1. SnSc<sub>5</sub>S<sub>4</sub> (space group I4/m, #87), Mössbauer hyperfine parameters of 119Sn: r²SCAN isomeric shift of Sn referred to CaSnO<sub>3</sub> or SnO<sub>2</sub> 1.97 mm/s, Mössbauer quadrupole splitting of tin 0.06 mm/s, V<sub>zz</sub>(Sn) -0.74 ×10²¹ V/m², asymmetry parameter η of the Sn EFG tensor 0.00